{"formula": "Hf2Cd", "sg": "I4/mmm", "xc": "PET-OMAD-S (machine-learned potential)", "remark": "without LO-TO splitting", "top zone-centre optical mode [cm-1]": 141}
{"formula": "InAlO3", "sg": "R3m", "xc": "HSE06@PBE", "theoretical bandgap [eV]": 3.92}